r2SCAN meta-GGA predicts that the C-Bi pair (CSi–BiSi) in diamond cubic silicon (Fd-3m) (C3v-symmetric defect, net charge +1) has a mean distance from C to 3 Si neighbours (for the defect's C, 64-site cell, one k-point) of 1.989 Å and a net spin moment of 0 μB.